First-principles data

DFT (r2SCAN) gives LaMgIrIn3 in Pmma a Vzz at the Ir nucleus of 6.25 ×10²¹ V/m², an asymmetry parameter η of the Ir EFG tensor of 0.23, an Ir quadrupolar coupling constant CQ (absolute value) of 123 MHz and a position of the highest-frequency peak in the iridium NQR spectrum of 62.2 MHz.

DFT (r2SCAN) gives Pt4AuIn in P21/m a Vzz at the Au nucleus of -9.53 ×10²¹ V/m², an asymmetry parameter η of the Au EFG tensor of 0.97, an Au quadrupolar coupling constant CQ (absolute value) of 126 MHz and a position of the highest-frequency peak in the gold NQR spectrum of 72.3 MHz.